formula	space group	case	theory	remark	result	expt.
Na6ZnSn2	C2/m, No. 12	ε_biax = +3.6% in the (010) plane	optB88-vdW	-	density of states within about 0.2 eV of the Fermi level 0.129 states/eV per atom	-
fluorite-type LuH2	-	ε_biax = -3% in the (001) plane	rSCAN	-	density of states within about 0.2 eV of the Fermi level 0.179 states/eV per atom; mean Fermi velocity 7.730 10⁵ m/s	-
GaS	P63/mmc, No. 194	initialized in the NiAs-type phase	PBE+D3(BJ)	-	density of states within about 0.2 eV of the Fermi level 0.300 states/eV per atom; mean Fermi velocity 7.323 10⁵ m/s	-
NiAs-type CrTe	-	-	BLYP	-	density of states within about 0.2 eV of the Fermi level 0.465 states/eV per atom; mean Fermi velocity 3.544 10⁵ m/s; spin polarisation near the Fermi level 79.76 %; largest spin moment on one atom 3.823 μB	ordered moment 2.45 μB (NiAs type, for Cr)
AuCuSn2	Pnnm, No. 58	uniaxial strain ε = +2% along [010]	r²SCAN	-	density of states within about 0.2 eV of the Fermi level 0.312 states/eV per atom	-
WMo	Cmmm, No. 65	+2% biaxial strain parallel to (001), zero out-of-plane strain	LDA	doubtful: the k-mesh, or the interpolation on it, may be too coarse	density of states within about 0.2 eV of the Fermi level 0.557 states/eV per atom	-
WCo3GeSi3	R3, No. 146	-	PBEsol	-	density of states within about 0.2 eV of the Fermi level 0.731 states/eV per atom	-
Nb2Se3Te	-	sheet, +2% biaxial strain in its plane	PBE	-	density of states within about 0.2 eV of the Fermi level 0.856 states/eV per atom; energy relative to the unstrained cell 8.199 meV/atom; mean in-plane stress, positive in tension 1.966 N/m	-
InSnO3Br	Pmmm, No. 47	-	r²SCAN	doubtful	density of states within about 0.2 eV of the Fermi level 0.053 states/eV per atom	-
epsilon-W2C	-	-	r²SCAN	-	density of states within about 0.2 eV of the Fermi level 0.559 states/eV per atom	-
Ga2NAs	P3m1, No. 156	P = 5 GPa	LAK	-	density of states within about 0.2 eV of the Fermi level 0.105 states/eV per atom	-
PdNiAuAg	Cm	-	PW91	-	density of states within about 0.2 eV of the Fermi level 0.990 states/eV per atom; mean Fermi velocity 2.746 10⁵ m/s; spin polarisation near the Fermi level -59.57 %; largest spin moment on one atom 0.462 μB	-
W2GeSi3	Amm2, No. 38	-	PBEsol	doubtful	density of states within about 0.2 eV of the Fermi level 0.114 states/eV per atom	-
YSi2	P6/mmm, No. 191	ε_biax = +2% in the (0001) plane	PBEsol	-	density of states within about 0.2 eV of the Fermi level 0.596 states/eV per atom; energy relative to the unstrained cell 8.933 meV/atom; mean in-plane stress, positive in tension 3.786 GPa	-
PbAlGeH	P3m1, No. 156	uniaxial strain ε = -1.5% along [0001]	LDA	doubtful	density of states within about 0.2 eV of the Fermi level 0.127 states/eV per atom	-
AgCu2Sn	Pm, No. 6	uniaxial strain ε = +0.8% along [010]	LDA	-	density of states within about 0.2 eV of the Fermi level 0.239 states/eV per atom; energy relative to the unstrained cell 0.251 meV/atom; uniaxial stress, positive in tension 0.586 GPa	-
CaZnGeSb2	P-6m2	-	TPSS	-	density of states within about 0.2 eV of the Fermi level 0.314 states/eV per atom	-
CrTiN2	P4/mmm, No. 123	uniaxial strain ε = +1.2% along [001]	r²SCAN	-	density of states within about 0.2 eV of the Fermi level 0.313 states/eV per atom; mean Fermi velocity 5.928 10⁵ m/s; spin polarisation near the Fermi level -16.24 %; largest spin moment on one atom 2.699 μB; energy relative to the unstrained cell 2.253 meV/atom; uniaxial stress, positive in tension 6.381 GPa	-
RuTi	Pm-3m, No. 221	in the unit cell of RuZr	LDA	-	density of states within about 0.2 eV of the Fermi level 0.293 states/eV per atom; mean Fermi velocity 5.343 10⁵ m/s	-
Y2Al2GeSi	Amm2, No. 38	P = 16 GPa	r²SCAN	-	density of states within about 0.2 eV of the Fermi level 0.243 states/eV per atom	-
As	R-3m	-	PBEsol	-	density of states within about 0.2 eV of the Fermi level 0.423 states/eV per atom; mean Fermi velocity 16.03 10⁵ m/s	-
Ag3Ni2In	P-6m2, No. 187	-	PBEsol	-	density of states within about 0.2 eV of the Fermi level 0.606 states/eV per atom	-
Ga2AsSb	P-4m2	at 1 GPa	PBE	-	density of states within about 0.2 eV of the Fermi level 0.390 states/eV per atom	-
Pd2Pb3	P-3m1, No. 164	-	LAK	-	density of states within about 0.2 eV of the Fermi level 0.422 states/eV per atom	-